formula, system, method, result
transition structure for formation of ReClF5 and TiCl3F via gas-phase ligand exchange of ReF6 with TiCl4, "doublet path, step 2 of 2", ωB97X-D3(BJ), separation of the titanium and fluorine atoms between which the reaction forms a bond 1.91 Å; Mayer bond order for the titanium–fluorine bond established in the course of the reaction 0.49
the gas-phase protolysis Ti(CH3O)3F + CH3OH → Ti(CH3O)4 + HF, -, ωB97X-D3(BJ), internuclear separation of the reacting Ti–F bond in the first reactant 1.79 Å; Mayer's bond order for the reacting titanium-fluorine bond in the first-listed reactant 0.88; Hirshfeld stockholder charge of the first reactant's titanium atom 0.69 e; second reactant's reacting H–O bond length 0.96 Å; MBO of the reacting H–O bond in reactant 2 0.98